Calculated properties

According to r2SCAN, FeAuSb4 [P2_1/c, monoclinic] (remark: without LO-TO splitting) has a highest optical phonon frequency at Γ of 269 cm^-1. At the PBEsol level, CaAg2GeSi [I4mm, tetragonal] (remark: without LO-TO splitting) shows a highest optical phonon frequency at Γ of 374 cm^-1. At the LDA level, BaAgGaGe2 [I-4m2] (remark: without LO-TO splitting) shows a highest optical phonon frequency at Γ of 219 cm^-1. At the PBEsol level, PdBiAs [P2_13, cubic] (remark: without LO-TO splitting) shows a highest optical phonon frequency at Γ of 203 cm^-1. At the PBEsol level, BaCuCrAs2 [I-4m2, tetragonal] (remark: without LO-TO splitting) shows a highest optical phonon frequency at Γ of 262 cm^-1. At the EAM (force field) level, Co3PdNi2 [P3m1, trigonal] (remark: without LO-TO splitting) shows a highest optical phonon frequency at Γ of 306 cm^-1. According to SevenNet-0 (machine-learned potential), GaAl4P4As [Imm2] (remark: without LO-TO splitting) has a highest optical phonon frequency at Γ of 408 cm^-1. According to PBEsol, Pd2PtGe2 [Cmc21] (remark: without LO-TO splitting) has a highest optical phonon frequency at Γ of 229 cm^-1. At the PBEsol level, CaHgI2 [R-3m, rhombohedral] (remark: doubtful: it relaxed to a cell whose proportions differ from the given one's by over 8%; without LO-TO splitting) shows a highest optical phonon frequency at Γ of 214 cm^-1. At the PBEsol level, TaPt [Pmma, orthorhombic] (remark: without LO-TO splitting) shows a highest optical phonon frequency at Γ of 180 cm^-1. At the AM05 level, SrPtZn [P63/mmc] (remark: without LO-TO splitting) shows a highest optical phonon frequency at Γ of 196 cm^-1. At the SevenNet-l3i5 (machine-learned potential) level, SrMgPdAg [R3m] (remark: without LO-TO splitting) shows a highest optical phonon frequency at Γ of 236 cm^-1. According to MACE-MPA-0 (machine-learned potential), TiMnPtAl [F-43m] (remark: without LO-TO splitting) has a highest optical phonon frequency at Γ of 295 cm^-1. At the r2SCAN level, FeCo2Ni2 [R-3m] (remark: without LO-TO splitting) shows a highest optical phonon frequency at Γ of 292 cm^-1. At the PBEsol level, Au3Ga2Al [Pmmn, orthorhombic] (remark: without LO-TO splitting) shows a highest optical phonon frequency at Γ of 301 cm^-1. At the PBEsol level, BaIrNiCu [R3m, rhombohedral] (remark: without LO-TO splitting) shows a highest optical phonon frequency at Γ of 245 cm^-1. According to PBEsol, MgPt8 [I4/mmm, tetragonal] (remark: without LO-TO splitting) has a highest optical phonon frequency at Γ of 303 cm^-1. According to PBEsol, ScTiSnN [P63mc] (remark: without LO-TO splitting) has a highest optical phonon frequency at Γ of 538 cm^-1. According to MACE-MPA-0 (machine-learned potential), Zr4NS [I4_1md, tetragonal] (remark: without LO-TO splitting) has a highest optical phonon frequency at Γ of 377 cm^-1. According to PBEsol, Ta4GaGeC2 [P-6m2, hexagonal] (remark: without LO-TO splitting) has a highest optical phonon frequency at Γ of 673 cm^-1. According to rVV10, Ni5AlSe2 [I4/mmm] (remark: without LO-TO splitting) has a highest optical phonon frequency at Γ of 319 cm^-1. At the MACE-MPA-0 (machine-learned potential) level, Ba2MgAl2As4 [C2/m] (remark: without LO-TO splitting) shows a highest optical phonon frequency at Γ of 331 cm^-1. According to PBEsol, CaZnSn [F-43m] (remark: without LO-TO splitting) has a highest optical phonon frequency at Γ of 207 cm^-1. At the PET-MAD-S 1.6 (machine-learned potential) level, VHf3NbC5 [Imm2, orthorhombic] (remark: without LO-TO splitting) shows a highest optical phonon frequency at Γ of 674 cm^-1.